Calculated properties

With DFT (PBEsol), we obtain for randomly placed Nb atoms on Al sites in CuAl2 in I4/mcm (2.9 per 100 lattice sites, or 4% of the Al sites) (remark: many defects may have changed form on relaxing) a minimum Nb–Nb nearest-neighbor distance of 3.54 Å, a d_min(Nb–Cu) of 2.65 Å, a d_min(Nb–Al) of 2.60 Å, a minimum Cu–Cu nearest-neighbor distance of 2.36 Å, a d_min(Cu–Al) of 2.40 Å and a minimum Al–Al nearest-neighbor distance of 2.60 Å.